| Crystal | Symmetry | System | Method | Average volume per atom [Å³ per atom] |
|---|---|---|---|---|
| Fe2NiPdPt2 | Cm, no. 8 | +3.6% uniaxial strain along [100] | DFT (LDA) | 13.0 |
| ordered Mg0.2Cd0.8Se | I-4m2, no. 119 | +1% uniaxial strain along [110] | vdW-DF-cx | 28.5 |
| GeSiTaTi | Pmm2, no. 25 | - | DFT-PBEsol | 15.4 |
| Mg6CdZnO8 | P2/m | +0.5% biaxial strain in the (010) plane | vdW-DF-C09 | 10.1 |
| AgK5S3 | P-62m, no. 189 | - | PET-OMat-S (machine-learned potential) | 33.9 |
| ordered Hf0.5Zr0.5C | R-3m, no. 166 | - | SevenNet-l3i5 (machine-learned potential) | 12.9 |
| InNi2Sb | Pmn21, no. 31 | - | DFT (LDA) | 15.6 |
| ordered NiSi0.25Ge0.75 | P21/m, no. 11 | -0.8% biaxial strain in the (010) plane | PET-OMat-S (machine-learned potential) | 13.2 |